DFT results

wurtzite AlN in P63mc, Si on Al's site next to Zn on Al's site, charge +1, C1 symmetry, atom: the defect's Si, with 4 N as neighbours / DFT-r2SCAN / maximum eigenvalue of the atom's 3×3 on-site Hessian block (all other atoms frozen): 34.0 eV/Å² / on-site force constant along the intermediate principal axis (all other atoms fixed): 30.9 eV/Å² / on-site IFC (softest axis, other atoms fixed): 29.4 eV/Å²